tetragonal Hf8In (space group No. 139) by DFT-PBEsol → elastic constant C33 142.8 GPa, elastic constant C44 85.70 GPa, highest zone-centre vibration of the computed cell 141.1 cm⁻¹, Poisson's ratio (Hill average) 0.286, longitudinal speed of sound in a polycrystal 3.689 km/s, transverse speed of sound in a polycrystal 2.019 km/s
monoclinic Mn2O4V (space group No. 12) by rMS-RPBEl (remark: not the ground state) → net magnetic moment 1.57 μB per atom
cubic CoGeIrMn (space group No. 216), under 12 GPa pressure by WC → net magnetic moment 1.25 μB per atom
vulcanite CuTe (space group Pmmn) by rVV10 → mean Fermi velocity 6.648 10⁵ m/s
MgCdHg3S5 (space group R3m) by PET-OMat-S (machine-learned potential) → formation energy -0.48 eV per atom
BaPdZn2 (space group R3m) by DFT-PBEsol (remark: without LO-TO splitting) → highest zone-center phonon frequency 202 cm⁻¹
orthorhombic B2CTa2W (space group No. 38) by PET-MAD-S 1.6 (machine-learned potential) (remark: doubtful: it relaxed to a cell whose proportions differ from the given one's by over 8%) → lowest optical phonon at the zone centre (negative if imaginary) 98.00 cm⁻¹
LiIrS2 (space group P-3m1) by DFT (r2SCAN) → lattice constant a 3.613 Å, lattice constant c 5.618 Å, density 6.882 g/cm³, mean distance to the nearest neighbour 2.459 Å
Rh2Co3Ni (space group C2/m) by DFT-PBEsol → formation energy 0.06 eV per atom
tetragonal InPt6Ti (space group No. 123) by rev-vdW-DF2 → volume 15.8 Å³ per atom
rhombohedral IrLiSe2 (space group No. 166) by hybrid DFT (HSE06) → elastic Debye temperature 231.4 K
NiInCu2 (space group I-4m2) by r2SCAN+rVV10 → density of states within about 0.2 eV of the Fermi level 0.435 states/eV per atom, mean Fermi velocity 7.453 10⁵ m/s, Drude plasma energy (mean over directions) 7.351 eV, Drude plasma energy (in the basal plane) 6.980 eV, Drude plasma energy (along c) 8.043 eV, resistivity times mean free path, ρλ (mean over directions) 7.454 10⁻¹⁶ Ω m²